First-principles data

Q: What does DFT (r2SCAN) give for an O atom (neighbours Zn at 1.94 Å (which has 4 O), Zn at 1.98 Å (4 O), Zn at 2.01 Å (4 O), Zn at 2.17 Å (5 O); 2.06 Å from the defect) at an O vacancy (charge +2; the missing O was bonded to 4 Zn; nearest metals Zn at 1.9 Å, Zn at 2.0 Å, Zn at 2.2 Å, Zn at 2.5 Å and Zn at 3.4 Å) in amorphous In-Ga-Zn oxide (In:Ga:Zn = 1:1:4) (remark: not checked against measurements; a learned potential made the glass; includes a lasting rearrangement of the glass; without the cell's charged background, about 0.2 eV higher per unit of positive charge; with the core hole its sign may differ)?
A: The initial-state O 1s binding-energy shift (relative to its element's mean in the defect-free film) is 0.26 eV and the initial-state O 1s binding-energy shift (relative to the same atom without the defect) is 0.77 eV.

Q: What does r²SCAN+rVV10 give for an F atom (in F5Mo; bonded to Mo; F-Mo 1.85 Å) of reacted MoF6 (split into F5Mo (on Hf and O) and F (on Hf)) on fluorinated monoclinic HfO2(001), with 7.6 bridging F per nm² (coverage 0.95 per nm²) (remark: one of several forms of this termination; the surface is metastable, as it has a lower form; other products may be lower)?
A: The height above the adsorbate-free surface's top heavy atom is 3.3 Å.

Task: estimate the BEEF-vdW on rescaled rev-vdW-DF2 geometries result for subsurface interstitial O under the Ru(10-11) surface (the most weakly bound atom of an adsorbed layer of 15.1 O atoms/nm² (10 per cell), with the others left on the surface, most stable site 2.15 to 4.3 Å deep) (remark: the same calculation in rev-vdW-DF2 missed its lab check on pure metals).
Answer: energy relative to O on the surface 2.22 eV

Task: estimate the optB88-vdW on rev-vdW-DF2 geometries result for an ordered monolayer of the carboxylic acid C7H6O2 (R-COOH → RCOO* + ½ H2, R = phenyl) on bare Al(111) surface (surface density 4.84 molecules per nm², 2 in each cell) (remark: not checked against measurements; a thicker slab binds a little more weakly).
Answer: reaction energy per molecule (from the uncoated surface and the gas, negative if favourable) -2.42 eV

Q: What does CCSD(T) with measured sublimation enthalpies and rev-vdW-DF2's formation energy of the solid give for the reaction Sc(Me-amd)Cp2(g) + 1/3 Si3H8(g) → ScSi(s) + 2 CpH(g) + C2H4(g) + 2 HCN(g) + 11/6 H2(g) (Me-amd: N,N'-dimethylacetamidinate)?
A: The reaction enthalpy at 298 K is 5.57 eV.

Q: What does rev-vdW-DF2 give for RuH(PF₃)* on CsCl-structured RuSi(110), Ru/Si-terminated, precovered with 12.3 Si nm⁻² (0.97 nm² surface supercell) (remark: the surface itself rearranges)?
A: The net Bader charge on the adsorbate is -0.71 e, the work function change on adsorption is 0.37 eV and the highest harmonic wavenumber of the adsorbate is 1844 cm-1.

Q: What does DFT (r2SCAN) give for a Zn atom (bonded to 4 O; 2.54 Å from the defect) at interstitial H (charge +1; as a hydroxyl; nearest metals Zn at 2.4 Å, Zn at 2.5 Å, Zn at 2.5 Å, Zn at 2.6 Å and Zn at 2.6 Å) in amorphous Ga-Zn mixed oxide with a molar Ga-to-Zn ratio of 1:5 (remark: such values missed their lab check; a learned potential made the glass)?
A: The quadrupole coupling C_Q of ⁶⁷Zn is 22.4 MHz and the field-gradient asymmetry η is 0.54.

Task: estimate the DFT (r2SCAN) result for a P self-interstitial (Pᵢ) in GaP (charge -1, C2 symmetry, further mode above the host's phonon bands: the 2nd highest of 2, largest on a P with 4 Ga as neighbours).
Answer: harmonic wavenumber 414 cm-1

Q: What does rev-vdW-DF2 give for B adlayer on the Ir(100) surface (1.19 nm² surface supercell)?
A: The mean formation energy per adsorbate (0.8 per nm², against BH3(g) and H2(g)) is -2.45 eV, the mean formation energy per adsorbate (2.5 per nm², against BH3(g) and H2(g)) is -2.45 eV, the mean formation energy per adsorbate (5.0 per nm², against BH3(g) and H2(g)) is -2.44 eV and the mean formation energy per adsorbate (7.6 per nm², against BH3(g) and H2(g)) is -2.32 eV.

Q: What does DFT (PBEsol) give for the band of the Si-O stretch of OH bonded to Si (mixed with the bend of OH bonded to Si; motion of the slab's own bonds; 5 modes per cell) at the reacting site before the step O-H* + SiH3(NiPr2) → O-SiH3* + HNiPr2 on α-cristobalite SiO2(101) with 4.9 single silanols per nm² (1.6 nm² cell)?
A: The mean length of the stretching bonds is 1.641 Å.

Task: estimate the PBEsol on HSE06 geometries result for C on N's site next to C on N's site in wurtzite AlN [P63mc] (charge -1, spin 1/2, about Cs symmetry, nucleus: Al with 3 N at 1.90 to 1.91 Å and 1 C at 1.96 Å, 4.71 Å from the atom with the most spin) (remark: the sign means little, as η is near 1).
Answer: quadrupole coupling eQVzz/h of ²⁷Al 1.31 MHz

Q: What does DFT (r2SCAN) give for an O vacancy near the interface of HfO2/SiO2 on Si(001) (model 2) (2.8 Å into the amorphous SiO2 from interface 3, the second interface of SiO2 with HfO2, at a site bonded to 2 Si) (remark: one site in one model; one charge is only metastable; the carrier is trapped on other atoms nearby; its rebonding leaves an atom further out short of a bond; the defect moves or rebonds away from this site; not converged with the cell's size; the same calculation in HSE06 missed its lab check)?
A: The transition level above valence band of Si (+1/0) is -2.27 eV.

Task: estimate the DFT-LDA result for antipolar orthorhombic (Pbca) ZrO2 with Ce on 12.5% of the cation sites (clamped to the polar phase's (001) plane at +2% biaxial strain, in its own lowest orientation, one quasi-random Zr28Ce4O64 cell) (remark: not checked against measurements).
Answer: energy relative to the polar Pca21 film -11.1 meV per formula unit

Q: What does DFT (r2SCAN) give for MoSi₂ [P6₂22] (C40 structure, (0001)[011̄0] shear, all other stress components relaxed) (remark: treated as a metal, though r2SCAN gives it a small gap)?
A: The strain energy (at 21% shear strain) is 264.0 meV/atom, the strain energy (at 22.3% shear strain) is 294.3 meV/atom, the strain energy (at 24.5% shear strain) is 342.9 meV/atom and the strain energy (at 28% shear strain) is 407.2 meV/atom.

Task: estimate the HSE06 ΔSCF on r²SCAN+rVV10 geometries result for an O atom (in C5H7O2; bonded to 2 C) of reacted acetylacetone (enol) (split into C5H7O2 (on C) and H (on C)) on bare (100) face of diamond, reconstructed 2×1 with symmetric dimers (adsorbed at a surface density of 0.99 × 10¹⁴ per cm²) (remark: other products may be lower).
Answer: core-level O 1s binding energy (from the vacuum level of the adsorbate-free surface, calibrated to one measured line) 537.42 eV

Task: estimate the r²SCAN molecular dynamics result for the recoil ejection of ZnCl from the surface of ZnO(101̄0) (wurtzite), bare then modified, O ⟶ 2 Cl at 0.7 nm⁻² (collective outward surface-normal recoil of 7.225 eV on ZnCl with its co-shared ligands, 2 Zn-O, 1 Zn-Cl and 1 Cl-Zn substrate bonds, Zn 1.71 Å below the highest atom, 1.34 nm² cell, 0 K, one trajectory) (remark: may be off, as the trajectory didn't conserve energy well).
Answer: angle of its flight from the normal (as the ZnCl2 comes clear) 23 degrees, kinetic energy of its lateral motion (as the ZnCl2 comes clear) 0.07 eV, kinetic energy of its rotation and vibration (as the ZnCl2 comes clear) 1.28 eV, kinetic energy of the slab (as the ZnCl2 comes clear) 0.98 eV and largest displacement in the slab (as the ZnCl2 comes clear) 0.48 Å

Task: estimate the LDA on r²SCAN+rVV10 geometries result for a free-standing Hf₀.₅Zr₀.₅O₂ slab (parent phase: polar orthorhombic Pca21, orientation: (111), cation layers: 6) (polar axis c, Hf and Zr in alternate planes, with 1 × (OH⁻ added on the positive face and H⁺ added on the negative face), doped with 1 Ge for Hf per 45 Å² cell, dopants in the outermost cation layer at the polarization's positive face) (remark: not checked against measurements).
Answer: solution energy (taking up rutile GeO2 and giving off monoclinic HfO2) 0.380 eV per Ge

Task: estimate the ωB97M-V//ωB97X-D3(BJ) result for the product complex of the gas-phase ligand exchange Ru(CH2CHCH2)2(cod) + BH3 → RuH(CH2CHCH2)(cod) + BH2CH2CHCH2 (singlet; cod: 1,5-cyclooctadiene) (remark: not checked against measurements).
Answer: enthalpy at 298 K relative to the separated reactants -100.1 kJ/mol

Task: estimate the harmonic transition-state theory on rev-vdW-DF2 result for the conversion of adsorbed TiI₄ and adsorbed SiCl₃ into adsorbed TiI₃ and adsorbed SiCl₃I on Si/Ti-terminated Ti₅Si₃(0001) (remark: this method missed its lab check on barriers; the program warned about an electronic state; the barrier may be too low, as DFT didn't follow the whole path).
Answer: log10 of the forward rate constant in s⁻¹ (200 °C, per site at unit coverages) -4.3, log10 of the forward rate constant in s⁻¹ (300 °C, per site at unit coverages) -1.4, log10 of the forward rate constant in s⁻¹ (400 °C, per site at unit coverages) 0.7 and log10 of the backward rate constant in s⁻¹ (300 °C, per site at unit coverages) 0.4

Q: What does B3LYP-D4/C-PCM give for the F⁻-induced scission of the Ti–O bond of TiF₃-OSi(OH)₃ (a model cluster for Ti silicate) in water (microsolvated by 3 extra waters, 1 mol/L etchant, metal binds the entering ligand first) (remark: this method missed its lab check; the metal has fewer neighbors than in many solids, so may react far more easily than its film; the metal may hold too few waters; ωB97M-V's barriers on metals are below measured ones; forms with a further bridge, which can be much lower, were left out)?
A: The Gibbs energy rise at 25 °C (between the two points that set ωB97M-V's barrier) is 40.4 kJ/mol.

Q: What does DD-RSH-CAM give for a vanadium substitutional on Si in Si₂CN₄ [Aea2] (remark: this method missed its lab check)?
A: The highest stable charge is 1 e.

Task: estimate the rev-vdW-DF2 result for the reaction MoCp2Cl2* + Si* → MoCp2Cl* + SiCl* on Mo(110) precovered with 11.4 Si per nm² (1.75 nm² surface supercell) (remark: this method missed its lab check on clean surfaces' barriers; the clean surface was searched harder than the layer; it binds differently on the clean surface; the clean surface's cell may differ in width).
Answer: energy of the transition state less that on the clean surface, both relative to the gas 1.88 eV

Task: estimate the RPBE result for a lone Cr ad-atom on Rh(111) (remark: the same calculation in r2SCAN+rVV10 missed its lab check on metal adatoms; functionals disagree on its spin).
Answer: adsorption energy from the free atom (negative if bound) -2.730 eV

Task: estimate the r²SCAN+rVV10 result for the band of the bend of OH bonded to two Al (the highest in wavenumber of 4 such; 4 modes per cell) at the reacting site after the step O-H* + MoF6 → O-MoF5* + HF on hydroxylated α-Al₂O₃(0001) (15.3 bridging OH/nm²) (1.4 nm² supercell) (remark: not checked against measurements; the product may have lower forms).
Answer: infrared intensity (per cell, field normal to the surface) 35 km/mol

Q: What does LAK on r²SCAN geometries give for an O atom (bonded to 4 Ga; 2.53 Å from the defect) at an O vacancy (charge +2; the missing O was bonded to 3 Ga; nearest metals Ga at 1.4 Å, Ga at 2.0 Å, Ga at 2.3 Å, Ga at 2.7 Å and Ga at 3.3 Å) in amorphous Ga₂O₃ (remark: such values missed their lab check; a learned potential made the glass; the sign means little, as η is near 1)?
A: The quadrupole coupling C_Q of ¹⁷O is -3.53 MHz.

Q: What does PBEsol on rescaled r²SCAN geometries give for sulfur trapped by the ruthenium vacancy in RuO₂ [P4₂/mnm] (S coordination: 3 O, incl. E_f(V_Ru) vs. elemental Ru, S source: H₂S, H₂ released) (remark: not checked against measurements; run without spin, though r2SCAN would give the crystal moments)?
A: The solution energy (without zero-point energy) is 2.49 eV and the solution energy (with zero-point energy from r2SCAN) is 2.45 eV.

Q: What does r²SCAN on HSE06 geometries give for the O-Si pair (Oᵢ–Si_La) in hexagonal La₂O₃ [P3̄m1] (charge 0, spin 1/2, about C1 symmetry, nucleus: La with 7 O at 2.35 to 2.74 Å, 2.64 Å from the atom with the most spin, mean of 2 alike) (remark: this charge is never the stable one; the isotropic part lacks core polarization)?
A: The isotropic ¹³⁹La hyperfine coupling a is -11.8 MHz and the axial ¹³⁹La hyperfine coupling b (A∥ = a + 2b) is -1.26 MHz.

Q: What does HSE06 ΔSCF give for a Ge atom (bonded to 3 Si at 2.38 to 2.40 Å and 1 Ge at 2.43 Å; 3.8 Å from the defect's centre; 0.7 Å into the Si0.5Ge0.5 from the interface) at a Ge vacancy (charge 0; 3.5 Å into the Si0.5Ge0.5 from the interface) in a stack of Si₀.₅Ge₀.₅ biaxially strained to match the underlying Si(001) substrate (remark: atoms' shifts narrowly missed their lab check; one small model of the interface)?
A: The core-level Ge 2p binding-energy shift (relative to the mean line inside the Si0.5Ge0.5 without the defect) is -0.11 eV.

Task: estimate the RPBE//r²SCAN+rVV10 result for the etch step (*N)2SiF2 + COF2(g) → (*N)SiF3 + *N(COF) (COF2 breaking the Si-N back bond; once the site has reacted with 1 HF; the site also has a dative bond to *NH2) on β-Si₃N₄(0001) surface with 6.0 F atoms and 6.0 NH groups per nm² (1.50 nm² supercell) (remark: r2SCAN+rVV10 missed its lab check on barriers).
Answer: activation barrier (from the adsorbed state) 2.01 eV, transition-state energy (relative to the separated reactants) 2.16 eV, reverse barrier 0.78 eV and overall barrier (largest rise from any state to a later one) 2.16 eV

Q: What does r²SCAN with semicore states give for a Ga atom (bonded to 5 O at 1.86 to 2.02 Å) (the 3rd highest in coupling of 3 such) in amorphous In-Ga mixed oxide with a molar In-to-Ga ratio of 1:5 (non-defective cell, melt-quench realization 7) (remark: such values missed their lab check; a learned potential made the glass)?
A: The quadrupole coupling C_Q of ⁷¹Ga is -16.5 MHz.

Task: estimate the DFT (PBEsol) result for Co [P6₃/mmc] (shear plane (101̄0), shear direction [1̄21̄0], remaining stresses zero).
Answer: volume change (at 1.4% shear strain) 0.0 %, volume change (at 3.5% shear strain) 0.1 %, volume change (at 7% shear strain) 0.3 %, volume change (at 10.5% shear strain) 0.6 %, volume change (at 12.2% shear strain) 0.8 % and volume change (at 14% shear strain) 1.0 %

Q: What does DFT (r2SCAN) give for vacancy-mediated Sc diffusion in Re [P6₃/mmc] (substituting for Re, as a complex with a vacant Re site)?
A: The Bader charge of Sc (at the transition state) is 1.48 e, the magnetic moment of Sc (at the transition state) is 0 μB, the relaxation volume (at the transition state) is 1.7 Å³ and the shortest Sc-Re distance (at the transition state) is 2.71 Å.